Computed values

Q: What does DFT-PBEsol give for Y-doped, O-deficient tetragonal Hf0.5Zr0.5O2 (P42/nmc) with Y on 6.25% of cation sites and compensating vacancies on 1.56% of O sites (polar-phase (001) in-plane lattice, ε_∥ = +1%, this phase in its lowest-energy epitaxial orientation, single quasirandom Hf15Zr15Y2O63 supercell) (remark: the same calculation in r2SCAN+rVV10 missed its lab check; the tetragonal cell is distorted, and is tetragonal only on average)?
A: The relative energy with respect to the ferroelectric Pca2_1 film is 29.7 meV per formula unit.

Q: What does harmonic transition-state theory on optB88-vdW//rev-vdW-DF2 give for AlF_ads + H_ads → Al_ads + HF_ads on aluminum-terminated RuAl(100) (remark: the same calculation in rev-vdW-DF2 missed its lab check on barriers; a lower path, on which other bonds change too, may exist)?
A: The log10 of the backward rate constant in site⁻¹ s⁻¹ at 300 °C and unit coverages is 9.1.

Task: estimate the LDA on r2SCAN+rVV10 geometries result for a freestanding (001)-oriented brookite (Pbca) TiO2 film 6 cation layers thick (hkl in the 9.2 × 5.4 × 5.1 Å cell setting, 2 NH3/50 Å² adsorbed on each face) (remark: not checked against measurements).
Answer: E_surf (mean of both faces, relative to the crystal and free NH3 at 0 K) 0.35 J/m² and integral adsorption energy per NH3, starting from the uncovered film (negative for exothermic uptake) -1.523 eV

Task: estimate the r2SCAN+rVV10 result for the short-circuited TaC(111)/wz-Al0.75Sc0.25N(0001)/TaC(111) heterostructure with each electrode terminated by its C plane (8 cation layers thick, ordered alloy with minority cations in zigzag chains, rock-salt TaC strained to match the film, abrupt interfaces, single domain) (remark: not checked against measurements).
Answer: P_⊥(mid-film)/P_⊥(bulk) 103 %

Task: estimate the DFT (r2SCAN) result for interstitially incorporated Bi in amorphous Si3N4 (charge state +2, E_F at midgap, averaged over the lowest-energy site of each cell) (remark: not checked against measurements; a learned potential made the glass; the guest binds to a flaw of the glass in some cells).
Answer: solution energy relative to bulk Bi 4.28 eV and solution energy relative to a free bismuth atom 2.00 eV

Q: What does r2SCAN ΔSCF on r2SCAN+rVV10 geometries give for a Xe atom (no bond to the surface) of reacted XeF2 (split into Xe (with no bond to the surface) and 2 × F (on Hf)) on a-HfO2 with OH coverage of 6.7 nm⁻² (0.84 nm⁻² coverage) (remark: not checked against measurements; one small patch, and a learned potential made the glass; other products may be lower)?
A: The Xe 3d5/2 binding energy shift relative to Xe bonded to 2 F in gas-phase XeF2 is -4.99 eV, the initial-state contribution to the xenon 3d5/2 chemical shift from xenon with 2 bonded fluorine neighbours in XeF2 vapour is -3.99 eV and the final-state relaxation contribution to the Xe 3d5/2 chemical shift from xenon bonded to 2 fluorine atoms in the free XeF2 molecule is -1.00 eV.

Task: estimate the PBE0-D3(BJ) result for gaseous SiBr(CH3)3.
Answer: electric dipole moment 2.41 D, energy of the highest occupied molecular orbital (HOMO) -7.91 eV, calculated HOMO-LUMO gap 7.57 eV, zero-point vibrational energy 294.1 kJ/mol and standard-state entropy at 298 K 373 J/(mol K)

Q: What does ωB97M-V//ωB97X-D3(BJ) give for gaseous Fe(CO)2 (name: dicarbonyliron) (remark: unsure, as CCSD(T) disagrees)?
A: The AIE is 6.28 eV.